First-principles data

Calculations on n-type carriers in GeO₅Sr₃ (P4/ncc) with HSE06 + SOC yield a thermopower at 900 K for a doping level of 1e+18 cm⁻³ of -518 μV/K, a thermopower at 900 K for a doping level of 1e+19 cm⁻³ of -322 μV/K and a thermopower at 900 K for a doping level of 1e+20 cm⁻³ of -143 μV/K.
Calculations on p-type transport in FInO₃Te (P2₁/c) with HSE06 + SOC yield a thermopower at 900 K for a doping level of 1e+18 cm⁻³ of 801 μV/K, a thermopower at 900 K for a doping level of 1e+19 cm⁻³ of 602 μV/K, a thermopower at 900 K for a doping level of 1e+20 cm⁻³ of 404 μV/K and a thermopower at 900 K for a doping level of 1e+21 cm⁻³ of 212 μV/K.
With r2SCAN + SOC, we obtain for electrons in Rb4H4Te2O10·10H2O (P-1) a thermopower at 900 K for a doping level of 1e+18 cm⁻³ of -615 μV/K, a thermopower at 900 K for a doping level of 1e+19 cm⁻³ of -417 μV/K, a thermopower at 900 K for a doping level of 1e+20 cm⁻³ of -225 μV/K and a thermopower at 900 K for a doping level of 1e+21 cm⁻³ of -58 μV/K.
With r2SCAN + SOC, we obtain for p-type transport in GaO₆Sr₂Ta (I4/m) a thermopower at 900 K for a doping level of 1e+18 cm⁻³ of 841 μV/K, a thermopower at 900 K for a doping level of 1e+19 cm⁻³ of 642 μV/K, a thermopower at 900 K for a doping level of 1e+20 cm⁻³ of 444 μV/K and a thermopower at 900 K for a doping level of 1e+21 cm⁻³ of 248 μV/K.
With r2SCAN + SOC, we obtain for n-type carriers in F₁₀SbTa (P1̄) a thermopower at 900 K for a doping level of 1e+18 cm⁻³ of -677 μV/K, a thermopower at 900 K for a doping level of 1e+19 cm⁻³ of -479 μV/K, a thermopower at 900 K for a doping level of 1e+20 cm⁻³ of -283 μV/K and a thermopower at 900 K for a doping level of 1e+21 cm⁻³ of -104 μV/K.
Calculations on n-type carriers in AgAs₃Sn₂ (Cc) with HSE06 + SOC yield a thermopower at 900 K for a doping level of 1e+18 cm⁻³ of -61 μV/K, a thermopower at 900 K for a doping level of 1e+19 cm⁻³ of -101 μV/K and a thermopower at 900 K for a doping level of 1e+20 cm⁻³ of -142 μV/K.
Calculations on p-type transport in FeH₆Sr₂ (Fm3̄m) with r2SCAN + SOC (remark: The undoped crystal's own electrons and holes change the coefficient by 10 μV/K or more up to 10¹⁸ per cm³ at 900 K, and the second set's often at heavier doping and lower temperature too. Those values hang on the gap, and on giving electrons and holes the same relaxation time. r2SCAN usually makes a gap too narrow. HSE06 gives these bands a gap of 3.68 eV; The holes are so heavy that they may hop rather than move in bands, which the calculation assumes) yield a thermopower at 900 K for a doping level of 1e+18 cm⁻³ of 942 μV/K, a thermopower at 900 K for a doping level of 1e+19 cm⁻³ of 789 μV/K, a thermopower at 900 K for a doping level of 1e+20 cm⁻³ of 590 μV/K and a thermopower at 900 K for a doping level of 1e+21 cm⁻³ of 392 μV/K.
Calculations on n-type carriers in α-O₅PTa with r2SCAN + SOC yield a thermopower at 900 K for a doping level of 1e+18 cm⁻³ of -827 μV/K, a thermopower at 900 K for a doping level of 1e+19 cm⁻³ of -629 μV/K, a thermopower at 900 K for a doping level of 1e+20 cm⁻³ of -432 μV/K and a thermopower at 900 K for a doping level of 1e+21 cm⁻³ of -240 μV/K.
With HSE06 + SOC, we obtain for n-type carriers in La₃O₁₄YZr₄ (R3̄m) a thermopower at 900 K for a doping level of 1e+18 cm⁻³ of -613 μV/K, a thermopower at 900 K for a doping level of 1e+19 cm⁻³ of -416 μV/K, a thermopower at 900 K for a doping level of 1e+20 cm⁻³ of -224 μV/K and a thermopower at 900 K for a doping level of 1e+21 cm⁻³ of -64 μV/K.
With r2SCAN + SOC, we obtain for n-type carriers in cubic O₃SrTi a thermopower at 900 K for a doping level of 1e+18 cm⁻³ of -757 μV/K, a thermopower at 900 K for a doping level of 1e+19 cm⁻³ of -558 μV/K, a thermopower at 900 K for a doping level of 1e+20 cm⁻³ of -361 μV/K and a thermopower at 900 K for a doping level of 1e+21 cm⁻³ of -174 μV/K.
Calculations on electrons in N2O4 (P-1) with HSE06 + SOC yield a thermopower at 900 K for a doping level of 1e+18 cm⁻³ of -796 μV/K, a thermopower at 900 K for a doping level of 1e+19 cm⁻³ of -598 μV/K, a thermopower at 900 K for a doping level of 1e+20 cm⁻³ of -400 μV/K and a thermopower at 900 K for a doping level of 1e+21 cm⁻³ of -205 μV/K.
With r2SCAN + SOC, we obtain for n-type carriers in Cu₂HgO₄ (I4₁/a) (remark: The undoped crystal's own electrons and holes change the coefficient by 10 μV/K or more up to 10¹⁹ per cm³ at 600 K and up to 10²⁰ at 900 K, and the second set's often at heavier doping and lower temperature too. Those values hang on the gap, and on giving electrons and holes the same relaxation time. r2SCAN usually makes a gap too narrow. HSE06 gives these bands a gap of 1.58 eV) a thermopower at 900 K for a doping level of 1e+18 cm⁻³ of -229 μV/K, a thermopower at 900 K for a doping level of 1e+19 cm⁻³ of -241 μV/K, a thermopower at 900 K for a doping level of 1e+20 cm⁻³ of -278 μV/K and a thermopower at 900 K for a doping level of 1e+21 cm⁻³ of -142 μV/K.